First-principles data

With DFT (PBEsol), we obtain for a nanosheet of BiSbTe$_{3}$ a harmonic mean of the directional hole effective masses of 0.469 m0.
Calculations on 1T-SnSe2 (P-3m1) with r2SCAN+D3(BJ) yield a volumetric mass density of 5.828 g/cm^3, a nearest-neighbor distance averaged over all atoms of 2.712 angstrom, a unit-cell parameter a of 3.825 angstrom, a c lattice constant of 6.220 angstrom and a mean bond length between the Se site and its 3 nearest neighbours of 2.712 angstrom. In the lab, it shows a density of 6.01 g/cm³ (trigonal) and a = 3.811 Å (CdI2 type (C6)).
Calculations on Co$_{2}$Nb$_{3}$Ge$_{4}$ (C2/m) with DFT (r2SCAN) yield a magnetic moment of 0.17 μB per atom.
With r2SCAN+rVV10, we obtain for SnGeO3 (R-3) (+2% uniaxial strain along [11-20], other dimensions held) a calculated smallest valence-to-conduction band gap at the same k-point of 3.242 eV.
Calculations on Hf3FeIr2 (P4/mmm) (+2.4% biaxial strain in the (001) plane) with DFT (LDA) (remark: doubtful) yield an electronic density of states near the Fermi level (within about 0.2 eV) of 0.702 states/eV per atom.
Calculations on TaNb2MoS8 (P-6m2) (+1.5% uniaxial strain along [1-100]) with MS-B86bl yield an electronic density of states near the Fermi level (within about 0.4 eV) of 0.514 states/eV per atom.
Calculations on FePtNi$_{4}$ (Cmmm) with DFT (PBEsol) yield a magnetic moment of 0.97 μB per atom.
With DD-RSH-CAM, we obtain for C$_{5}$H$_{5}$NO$_{3}$S (P2$_{1}$/c) (at 2 GPa) a calculated smallest valence-to-conduction band gap at the same k-point of 5.860 eV.